{"compound": "gray tin (tin)", "system": "Pb_Sn, 1-in-32 replacement", "method": "LDA+SOC", "density of states within about 0.4 eV of the Fermi level [states/eV per atom]": 0.106}
{"compound": "Cr3Si-type triniobium aluminide", "system": "W_Al, 1-in-8 replacement", "method": "r²SCAN", "density of states within about 0.4 eV of the Fermi level [states/eV per atom]": 1.079}
{"compound": "Mo3Ru2Ni", "space_group": "P-6m2", "method": "PBEsol", "density of states within about 0.4 eV of the Fermi level [states/eV per atom]": 0.887}
{"compound": "La8SnBi4Te3", "space_group": "R-3m", "system": "Sb_Bi (site 1 of 2), 1-in-8 replacement", "method": "r2SCAN+SOC", "density of states within about 0.4 eV of the Fermi level [states/eV per atom]": 0.344}
{"compound": "Zr2Ru12Si7", "space_group": "P-6", "system": "Hf substituting for Zr (18-fold site), 1 in 4", "method": "PBEsol", "density of states within about 0.4 eV of the Fermi level [states/eV per atom]": 0.799}
{"compound": "SnGeIn4Se8", "space_group": "R3m", "method": "HSE06", "density of states within about 0.4 eV of the Fermi level [states/eV per atom]": 0.178}
{"compound": "V2MoB6", "space_group": "P6/mmm", "system": "W_V, 1-in-6 replacement", "method": "mBEEF", "density of states within about 0.4 eV of the Fermi level [states/eV per atom]": 0.399}
{"compound": "Mg8LaAg4", "space_group": "I4/mmm", "system": "Pb_Ag, with 12.5% lead", "method": "PBEsol", "density of states within about 0.4 eV of the Fermi level [states/eV per atom]": 0.466}
{"compound": "WRu6Al5", "space_group": "Cmmm", "system": "neutral W-on-Al antisite (site 3 of 3), 36-atom cell", "method": "mBEEF", "density of states within about 0.4 eV of the Fermi level [states/eV per atom]": 0.384}
{"compound": "CaYAgAl", "space_group": "F-43m", "system": "neutral V_Ag, 32 atoms/cell", "method": "LDA", "density of states within about 0.4 eV of the Fermi level [states/eV per atom]": 0.666}
{"compound": "ZrNi4In", "space_group": "F-43m", "method": "HSE06", "density of states within about 0.4 eV of the Fermi level [states/eV per atom]": 0.588}
{"compound": "Ti4CoBi2", "space_group": "C2/c", "system": "neutral V_Ti, 28 atoms/cell", "method": "PBEsol", "remark": "doubtful: it relaxed to a cell whose proportions differ from the given one's by over 8%", "density of states within about 0.4 eV of the Fermi level [states/eV per atom]": 1.012}
{"compound": "WMoGe2Si2", "space_group": "Amm2", "method": "HSE06", "density of states within about 0.4 eV of the Fermi level [states/eV per atom]": 0.086}
{"compound": "1T-HfTe2", "space_group": "P-3m1", "system": "Ag substituting for Hf, 1 in 9", "method": "BEEF-vdW", "density of states within about 0.4 eV of the Fermi level [states/eV per atom]": 0.346}
{"compound": "MgZrAu6", "space_group": "C2/m", "system": "Hf_Zr, 1-in-4 replacement", "method": "r²SCAN", "density of states within about 0.4 eV of the Fermi level [states/eV per atom]": 0.340}
{"compound": "ordered Mn3Si0.5Ge1.5", "space_group": "R3m", "method": "r²SCAN", "density of states within about 0.4 eV of the Fermi level [states/eV per atom]": 0.567, "spin polarisation near the Fermi level [%]": -41.45, "largest spin moment on one atom [μB]": 2.796, "energy of mixing from Mn3Ge2 and Mn3Si2 in the R-3m structure [meV/atom]": 0.131}
{"compound": "Mg7In2Ga", "space_group": "P3m1", "system": "neutral Mg vacancy (next to 4 In and 6 Mg), 70-atom cell", "method": "HSE06", "density of states within about 0.4 eV of the Fermi level [states/eV per atom]": 0.324}
{"compound": "Ti3Pt4Si4", "space_group": "C2/m", "system": "neutral V_Ti (14-fold site), 33 atoms/cell", "method": "vdW-DF3-opt2", "density of states within about 0.4 eV of the Fermi level [states/eV per atom]": 0.488}
{"compound": "Ni3InSn5", "space_group": "P6/mmm", "method": "HSE06", "density of states within about 0.4 eV of the Fermi level [states/eV per atom]": 0.443}
{"compound": "Zr5Ti3Au2Ag2", "space_group": "Imm2", "method": "PBEsol", "density of states within about 0.4 eV of the Fermi level [states/eV per atom]": 0.806, "energy of mixing from Zr4AuAg and Ti4AuAg in the P4/mmm structure [meV/atom]": 28.02}
{"compound": "Y2Co2Zn", "space_group": "P4/mbm", "system": "neutral Y_Zn, 30 atoms/cell", "method": "rMS-RPBEl", "density of states within about 0.4 eV of the Fermi level [states/eV per atom]": 0.865}
{"compound": "Sc3Ir2NiSn3", "space_group": "P-62m", "system": "In_Sn, with 11.1% indium", "method": "PBEsol", "density of states within about 0.4 eV of the Fermi level [states/eV per atom]": 0.390}
{"compound": "La3W2N6", "space_group": "I4/mmm", "method": "N12", "density of states within about 0.4 eV of the Fermi level [states/eV per atom]": 0.412}
{"compound": "W2Mo2GeSi7", "space_group": "P4mm", "system": "neutral Ge-on-Mo antisite (next to 10 Si), 48-atom cell", "method": "PBEsol", "density of states within about 0.4 eV of the Fermi level [states/eV per atom]": 0.212}
{"compound": "Mg2ScZn9", "space_group": "C2/m", "system": "neutral B interstitial, 36-atom cell", "method": "TM", "density of states within about 0.4 eV of the Fermi level [states/eV per atom]": 0.335}
{"compound": "ZrTiPd", "space_group": "P4/mmm", "system": "neutral V_Zr, 54 atoms/cell", "method": "r2SCAN+SOC", "density of states within about 0.4 eV of the Fermi level [states/eV per atom]": 0.803}
{"compound": "Nb2Cr3Al", "space_group": "R-3m", "method": "PBEsol", "density of states within about 0.4 eV of the Fermi level [states/eV per atom]": 0.638}
{"compound": "Ca2PdCuP2", "space_group": "P-6m2", "system": "Ag_Pd, 1-in-4 replacement", "method": "r²SCAN", "remark": "doubtful", "density of states within about 0.4 eV of the Fermi level [states/eV per atom]": 0.184}
{"compound": "Fe3C", "space_group": "R-3c", "method": "r²SCAN", "density of states within about 0.4 eV of the Fermi level [states/eV per atom]": 0.577, "spin polarisation near the Fermi level [%]": -54.24, "largest spin moment on one atom [μB]": 2.341}
{"compound": "HfMoN", "space_group": "P3m1", "method": "HSEsol", "density of states within about 0.4 eV of the Fermi level [states/eV per atom]": 0.270}
{"compound": "vanadium", "space_group": "Im-3m", "method": "HSE06", "density of states within about 0.4 eV of the Fermi level [states/eV per atom]": 1.267}
{"compound": "TiVO4", "space_group": "P212121", "method": "optB88-vdW", "density of states within about 0.4 eV of the Fermi level [states/eV per atom]": 0.301, "spin polarisation near the Fermi level [%]": 91.24, "largest spin moment on one atom [μB]": 0.958}